Computed values

We ran r2SCAN+rVV10 on a wurtzite Al0.67Sc0.33N(0001) capacitor with short-circuited Mo(110) electrodes (8 cation planes thick, ordered alloy with zigzag chains of the rarer cation, bcc Mo strained to fit the film, abrupt single-domain model, with Al in place of all the outermost cations at its top interface, polarized toward the top interface, planes counted from the interface that the polarization points away from) (remark: not checked against measurements) and found that its out-of-plane component of the cation–anion relative polar displacement for cation layer 7 is 0.52 Å and its out-of-plane component of the cation–anion relative polar displacement for cation layer 8 is 0.53 Å. When the reaction SiFI* → SiF* + I* on Co/Si-terminated CoSi2(110) is calculated with harmonic transition-state theory on rev-vdW-DF2 (remark: this method missed its lab check on barriers), the decadic logarithm of the forward rate coefficient in s⁻¹ at 200 °C is 10.1, the decadic logarithm of the forward rate coefficient in s⁻¹ at 300 °C is 10.5, the decadic logarithm of the forward rate coefficient in s⁻¹ at 400 °C is 10.8 and the log10 of the backward rate constant in site⁻¹ s⁻¹ at 300 °C and unit coverages is 5.2. We ran DFT (r2SCAN) on an extra Co atom in amorphous WO3 (charge +2, mean over cells) (remark: a learned potential made the glass) and found that its Co Bader charge, transition-state configuration of migration is 1.46 e, its M_tot at the migration TS is 3 μ_B, its nearest-neighbour distance of Co at the migration saddle point is 1.92 Å and its distortion energy of the amorphous matrix at the saddle point for migration is 2.62 eV. We ran PBEsol ΔSCF on r2SCAN+rVV10 geometries on a surface Ru atom (bonded to H and 12 Ru; 2.1 Å below the adsorbate-free surface's top heavy atom; one of 3 alike) beside intact adsorbed SiH2(NHtBu)2 on ruthenium (0001) bearing a complete H adlayer in the fcc positions (surface coverage 0.63 nm⁻²) (remark: its lab check passed, but had no case like this; at best metastable, as a reacted form is lower) and found that its Ru 3d5/2 core-level binding energy (CLBE, Fermi-level reference, aligned to one measured peak) is 280.02 eV and its Ru 3d5/2 relative binding energy (substrate line set to zero) is 0.03 eV.